{"formula": "trigonal RhC6N6H3", "sg": "P-31m", "case": "-1.2% biaxial strain in the (0001) plane", "xc": "rVV10", "volume per atom [Å3/atom]": 14}
{"formula": "cubic AlNiRu2", "sg": "Fm-3m", "case": "-0.5% biaxial strain in the (001) plane", "xc": "optPBE-vdW", "DOS near EF (about ±0.2 eV) [states/eV per atom]": 1.189, "average vF [10⁵ m/s]": 2.629, "energy relative to the unstrained structure [meV atom⁻¹]": 0.433, "average in-plane normal stress (+ tensile, − compressive) [GPa]": -0.986}
{"formula": "monoclinic Al2InAs2Sb", "sg": "Cm", "xc": "PBEsol", "bulk modulus K [GPa]": 60}
{"formula": "tetragonal CBrN", "sg": "I4mm", "case": "at 2 GPa", "xc": "HSE06+D3", "cell length a [Å]": 4.889, "unit cell dimension c [Å]": 5.615, "volumetric mass density [g/cm3]": 2.621, "average nearest-neighbor distance [Å]": 1.361, "average distance from the Br site to its first coordination shell [Å]": 1.771, "lab value": "CBrN (Pmmn) at ambient pressure: density 2.015 g/cm³ (293 K)"}
{"formula": "NiAs-type CrS", "case": "on the lattice of TiS", "xc": "PBEsol+DMFT", "largest long-lived d-shell local moment in the paramagnetic state [Bohr magnetons]": 3.603, "maximum instantaneous local moment of a d shell [Bohr magnetons]": 3.799}
{"formula": "cubic CuTi3", "sg": "Pm-3m", "xc": "PBEsol", "DOS near EF (about ±0.2 eV) [states/eV per atom]": 1.680, "average vF [10⁵ m/s]": 1.641}
{"formula": "tetragonal Hg2PoTe", "sg": "P4/mmm", "case": "+2% uniaxial strain along [110]", "xc": "HSE12", "volume per atom [Å3/atom]": 29}
{"formula": "Ba4Co2AuZn", "sg": "P-6m2", "case": "on the lattice of Ba4Rh2AuZn", "xc": "PBEsol", "net magnetization [μB/atom]": 0.2}
{"formula": "rhombohedral MoY3O6", "sg": "R-3", "xc": "r2SCAN", "remark": "doubtful: it includes the strain energy of another functional's geometry", "E_f [eV/atom]": -3.3}
{"formula": "Y2RePt3Si4", "sg": "P-4m2", "case": "+4.5% biaxial strain in the (001) plane, other dimensions held", "xc": "v2-sregTM", "DOS near EF (about ±0.2 eV) [states/eV per atom]": 0.388}
{"formula": "tetragonal In2PdBr4Cl2", "sg": "I4/mmm", "case": "-1% uniaxial strain along [001]", "xc": "r2SCAN", "cell length a [Å]": 7.232, "unit cell dimension c [Å]": 9.819, "volumetric mass density [g/cm3]": 4.699, "average nearest-neighbor distance [Å]": 2.667, "min. Cl–1NN distance [Å]": 2.326, "longest center-to-vertex distance in the Cl coordination polyhedron [Å]": 2.326}
{"formula": "Au3Ni4In2", "sg": "C2/m", "case": "-1% biaxial strain in the (001) plane", "xc": "HSE06", "computed Eg [eV]": 0.0}
{"formula": "PuPt3", "sg": "Pm-3m", "xc": "PBEsol", "remark": "doubtful", "net magnetization [μB/atom]": 0.1}
{"formula": "tetragonal Ga2In", "sg": "I4/mmm", "xc": "BEEF-vdW", "volume per atom [Å3/atom]": 23}
{"formula": "monoclinic Nb2TaTi3GeSi2", "sg": "Cm", "xc": "HSE06", "DOS near EF (about ±0.4 eV) [states/eV per atom]": 0.557}
{"formula": "tetragonal Al2Mn2Y", "sg": "I4/mmm", "xc": "r2SCAN", "remark": "not the ground state; doubtful", "E_f [eV/atom]": -0.3}